DFT results

formula	case	functional	remark	result
amorphous Ga2O3	O atom (neighbours Ga at 1.84 Å (which has 5 O), Ga at 1.86 Å (4 O), Ga at 1.88 Å (5 O); 2.57 Å from the defect) at interstitial H (charge -1; as H on metal; nearest metals Ga at 1.6 Å, Ga at 2.8 Å, Ga at 2.9 Å, Ga at 3.0 Å and Ga at 3.2 Å)	r²SCAN	such values missed their lab check; a learned potential made the glass; usually not the lowest form at this charge	¹⁷O quadrupole coupling C_Q (eQV_zz/h) 3.58 MHz; η (EFG) 0.12
amorphous InGaZnO4	O atom (neighbours Zn at 1.94 Å (which has 4 O), Zn at 2.00 Å (5 O), Zn at 2.03 Å (5 O), In at 2.29 Å (6 O); 3.51 Å from the defect) at an O vacancy holding one H (charge -1; as H on metal; the missing O was bonded to 1 In, 1 Ga and 1 Zn; nearest metals Ga at 1.8 Å, Zn at 2.1 Å, In at 2.6 Å, Zn at 2.7 Å and Zn at 3.3 Å)	HSE06 on r2SCAN geometries	such values missed their lab check; a learned potential made the glass; it may ionize in a larger cell; metals trap two of the electrons, and in HSE06 such forms are almost never as stable as charge +1; includes a lasting rearrangement of the glass	¹⁷O quadrupole coupling C_Q (eQV_zz/h) 3.11 MHz; η (EFG) 0.11
a-In–Ga–Zn–O with cation ratio In:Ga:Zn = 3:1:2	O atom (bonded to 3 In and 1 Zn at 2.00 to 2.24 Å), quenched structure 4, no defects	HSE06 on r2SCAN geometries	such values missed their lab check; a learned potential made the glass; the sign means little, as η is near 1	¹⁷O quadrupole coupling C_Q (eQV_zz/h) 2.80 MHz
a-In–Ga–Zn–O with cation ratio In:Ga:Zn = 1:1:2	O atom (bonded to 1 Ga and 3 Zn at 1.87 to 2.09 Å), quenched structure 5, no defects	HSE06 on r2SCAN geometries	such values missed their lab check; a learned potential made the glass	¹⁷O quadrupole coupling C_Q (eQV_zz/h) 2.69 MHz
a-InGaO (In:Ga = 3:1)	O atom (bonded to 4 In; 2.86 Å from the defect) at interstitial H (charge +1; as a hydroxyl; nearest metals Ga at 2.3 Å, In at 2.6 Å, In at 2.8 Å, In at 3.0 Å and In at 3.0 Å)	HSE06 on r2SCAN geometries	such values missed their lab check; a learned potential made the glass	¹⁷O quadrupole coupling C_Q (eQV_zz/h) 3.63 MHz
a-GaZnO (Ga:Zn = 1:2)	O atom (bonded to 3 Ga and 1 Zn; 3.80 Å from the defect) at interstitial H (charge +1; as a hydroxyl; nearest metals Ga at 2.4 Å, Zn at 2.5 Å, Zn at 2.5 Å, Zn at 2.6 Å and Zn at 2.8 Å)	LAK on r2SCAN geometries	such values missed their lab check; a learned potential made the glass; includes a lasting rearrangement of the glass	¹⁷O quadrupole coupling C_Q (eQV_zz/h) 1.94 MHz
a-In–Ga–Zn–O with cation ratio In:Ga:Zn = 10:1:1	O atom (bonded to 3 In and 1 Zn; 3.14 Å from the defect) at an O vacancy (charge 0; the missing O was bonded to 4 In; nearest metals In at 2.0 Å, In at 2.0 Å, In at 2.5 Å, In at 3.0 Å and Zn at 3.4 Å)	LAK on r2SCAN geometries	such values missed their lab check; a learned potential made the glass; it may ionize in a larger cell	¹⁷O quadrupole coupling C_Q (eQV_zz/h) 1.92 MHz
a-In–Ga–Zn–O with cation ratio In:Ga:Zn = 2:1:1	O atom (bonded to 1 In and 2 Ga; 3.89 Å from the defect) at an O vacancy (charge +2; the missing O was bonded to 2 Ga and 1 Zn; nearest metals Zn at 2.0 Å, Ga at 2.2 Å, Ga at 2.3 Å, Ga at 2.5 Å and Ga at 3.3 Å)	HSE06 on r2SCAN geometries	such values missed their lab check; a learned potential made the glass; the sign means little, as η is near 1	¹⁷O quadrupole coupling C_Q (eQV_zz/h) 5.11 MHz